* Pt$_{4}$Zn$_{5}$Mg$_{3}$O$_{16}$(010) (P2): DFT-r2SCAN (remark: may be polar) surface energy σ 1.8 J m⁻²
* ZrMgTb$_{2}$O$_{6}$ (P2$_{1}$/c): r2SCANh (remark: 4f levels left out) calculated E$_{g}$ 5.9 eV
* TiAl2 (C2/m): DFT-PBEsol B$_{0}$ 115 GPa
* ordered In$_{2}$Se$_{2.5}$S$_{0.5}$ (C2/m): r2SCAN+rVV10 shear modulus μ 26 GPa, tensile modulus 65 GPa
* Cu$_{23}$BiAgAs$_{7}$S$_{32}$ (P-42m): r2SCANh magnetic moment per atom 0.0 μB/atom
* RbSc3Ti3N7 (R3m): DFT-r2SCAN shear modulus μ 121 GPa, tensile modulus 301 GPa
* Mo$_{3}$AgO$_{10}$ (Pnna): r2SCAN+U formation energy per atom -1.6 eV/atom
* RhSrGe$_{3}$ (Cmmm): DFT-r2SCAN formation energy per atom -0.5 eV/atom
* gallium tantalate (GaTaO$_{4}$) (I4$_{1}$md): DFT-HSE06 magnetic moment per atom 0.0 μB/atom
* La$_{2}$Ba$_{3}$Si$_{3}$O$_{12}$ (Ia-3d): DFT-HSE06 calculated E$_{g}$ 3.9 eV
* SnMg$_{25}$Se$_{27}$ (Cm), Ag$_{\mathrm{i}}$ center: r2SCAN+rVV10 volume occupied by a single inserted Ag atom 22.4 Å³, change in the cell's net magnetic moment due to a single silver interstitial 0.91 μ_B
* SnNb$_{3}$Ti$_{5}$O(031) (C222$_{1}$): DFT-PBEsol work function 3.6 eV
* Ga$_{13}$Co$_{3}$Rb$_{2}$ (Pmma): DFT-r2SCAN average volume per atom 19 A^3/atom
* GaCu$_{6}$Ni$_{5}$ (P6$_{3}$): DFT-r2SCAN shear modulus μ 70 GPa, tensile modulus 186 GPa
* Be2GeSiN4 (I-42m): DFT-r2SCAN mass per unit volume 4.16 g/cm^3, energy above the convex hull of competing phases 7 meV/atom, cohesive energy 5.49 eV/atom
* radium telluride (RaTe) (Fm-3m): r2SCAN+rVV10 magnetic moment per atom 0.0 μB/atom
* Cd$_{7}$PbCl$_{12}$F$_{6}$ (P312): HSE06+D3 average volume per atom 21 A^3/atom
* In3GaN4 (Pmn21): a fit to the RPA's screening (on r2SCAN's bands) screening parameter 1.32 Å⁻¹
* W$_{2}$Ti$_{3}$C$_{4}$N (Pmma): DFT-r2SCAN magnetic moment per atom 0.0 μB/atom
* GaTlK$_{2}$Te$_{4}$ (I-42m): r2SCAN+rVV10 magnetic moment per atom 0.0 μB/atom
* TiGe$_{2}$F$_{8}$ (Pc): r2SCAN+rVV10 mass per unit volume 3.76 g/cm^3, energy above the convex hull of competing phases -7 meV/atom, cohesive energy 4.71 eV/atom
* Rh$_{2}$Ru$_{2}$SrCsAs$_{4}$ (P-4m2): DFT-r2SCAN magnetic moment per atom 0.0 μB/atom
* Pt$_{3}$Ni$_{5}$Fe$_{4}$ (Cmm2), V$_{\mathrm{Fe}}^{×}$ center: DFT-r2SCAN vacancy-induced Δμ$_{tot}$ -2.62 μ_B
* La3MnSi5 (Fdd2): DFT-r2SCAN shear modulus μ 55 GPa, tensile modulus 135 GPa
* In$_{2}$Ni$_{3}$Sb (P6/mmm): DFT-r2SCAN average volume per atom 17 A^3/atom
* CaTi2O5 (Pbam): DFT-HSE06 magnetic moment per atom 0.0 μB/atom
* Ti4Au2SiN2 (P63/mmc): DFT-r2SCAN formation energy per atom -1.1 eV/atom
* Mo$_{7}$W$_{2}$Se$_{4}$S$_{62}$(001) (C2), against: water: r2SCAN+rVV10 semilocal ionisation potential IP = E$_{vac}$ − E$_{V}$ 5.65 eV, electron affinity at the semilocal level 3.75 eV
* GaIn$_{2}$LiSb$_{2}$Te$_{2}$ (P-4m2), V$_{\mathrm{In}}^{×}$ center: r2SCAN+rVV10 vacancy-induced Δμ$_{tot}$ 0.00 μ_B
* SnO(SO4) (C2/c), (110) surface: DFT-r2SCAN surface energy σ 0.5 J m⁻²
* SnCaTe$_{2}$(10-10) (P-3m1): r2SCAN+rVV10 surface energy σ 0.5 J m⁻²
* Sr$_{6}$AlZr$_{2}$Ge$_{2}$TaO$_{18}$ (I4/m), H$_{\mathrm{i}}$ center: DFT-r2SCAN binding energy for single-H insertion -2.89 eV, volume occupied by a single inserted H atom 5.8 Å³, change in the cell's net magnetic moment due to a single hydrogen interstitial 1 μ_B